* BSe (boron monoselenide) (space group #164): HSE06 calculated E_g (direct) 4.030 eV
* ordered In0.2Al0.8P0.8As0.2 (space group #160), +2% uniaxial strain along [1-100]: DD-RSH-CAM+SOC calculated E_g (direct) 2.681 eV